## polar Pca2₁ phase of HfO2 with 12.5 cat.% La and compensating vacancies on 3.12% of O sites, (001) epitaxial film, +2% biaxial strain, alloy modeled by one Hf28La4O62 SQS
r2SCAN+rVV10 results
remark: the polar phase is strongly distorted
mean q_B(La): 2.16 e
mean q_B(Hf): 2.72 e
mean q_B(O): -1.37 e

## Pca2₁ Hf0.5Zr0.5O2 with 6.25% La on cation sites and 3.12% H on anion sites, zero external stress, random alloy modelled by one Hf15Zr15La2O62H2 SQS
r2SCAN+rVV10 results
mean q_B(La): 2.12 e
mean q_B(Hf): 2.72 e
mean q_B(Zr): 2.68 e
mean q_B(O): -1.35 e
mean q_B(H): -0.63 e

## monoclinic (P21/c) ZrO2 with La on 6.25% of the cation sites, Sc on 6.25% of the cation sites and compensating vacancies on 3.12% of the O sites, stress-free, one quasi-random Zr28La2Sc2O62 cell
r2SCAN+rVV10 results
mean q_B(La): 2.15 e
mean q_B(Zr): 2.67 e
mean q_B(Sc): 2.11 e
mean q_B(O): -1.34 e

## tetragonal P42/nmc Hf0.5Zr0.5O2 co-doped with La on 6.25% of cation sites and Cl on 3.12% of anion sites, zero external stress, random alloy modelled by one Hf15Zr15La2O62Cl2 SQS
r2SCAN+rVV10 results
remark: the tetragonal cell is distorted, and is tetragonal only on average
mean q_B(La): 2.17 e
mean q_B(Hf): 2.73 e
mean q_B(Zr): 2.67 e
mean q_B(Cl): -0.71 e
mean q_B(O): -1.35 e

## antipolar orthorhombic (Pbca) HfO2 with La on 6.25% of the cation sites and compensating vacancies on 1.56% of the O sites, clamped to the polar phase's (001) plane at -3% biaxial strain, in its own lowest orientation, one quasi-random Hf30La2O63 cell
r2SCAN+rVV10 results
mean q_B(La): 2.13 e
mean q_B(Hf): 2.72 e
mean q_B(O): -1.36 e